DFT results

I adsorbed on clean Ir(111), coverage 5.2 nm⁻² (0.76 nm² surface cell) was studied in r²SCAN+rVV10 (remark: from a provisional projection), where its mean I–Ir pair ICOHP at the fcc adsorption site (added I coordinated by 3 Ir) equals -1.65 eV and its average ICOBI-derived bond order between an added I atom in an fcc hollow and its 3 bonded Ir neighbors equals 0.29.